According to r²SCAN, an In atom (bonded to 6 O; to 5 O without the defect; 2.87 Å from the defect) at an O vacancy holding one H (charge +1; as H on metal; the missing O was bonded to 4 In; nearest metals In at 2.0 Å, In at 2.3 Å, In at 2.5 Å, In at 2.9 Å and Zn at 3.4 Å) in amorphous indium-zinc oxide (5:1 In:Zn) (remark: such values missed their lab check, which had only other elements; a learned potential made the glass) has a QCC C_Q for In-115 of -290 MHz and an EFG asymmetry parameter η of 0.12.